{"compound": "H–P bond scission of PH* to H* + P* over the Ni/Si termination of NiSi(111)", "method": "rev-vdW-DF2", "P-H distance in the transition state (breaking bond) [Å]": 2.04, "magnitude of the transition state's imaginary frequency (rigid slab) [cm-1]": 485, "net Bader charge on the adsorbate in the transition state [e]": -0.83, "zero-point correction to the forward barrier [eV]": -0.09}
{"compound": "adsorbate-free W(100)", "system": "one impact of a neutral 25 eV He atom, incident along the normal, on a line that passes 1.36 Å from W at the top and 1.23 Å from W 1.5 Å below the top, slab at 0 K", "method": "r2SCAN molecular dynamics", "remark": "the slab is thin for this impact; one trajectory, not a mean", "kinetic energy of the atoms that stay (at the run's end, after 133 fs) [eV]": 1.76, "gain in potential energy (at the run's end, after 133 fs) [eV]": 1.05, "energy carried off by the damping that stands for the surrounding solid (at the run's end, after 133 fs) [eV]": 0.49}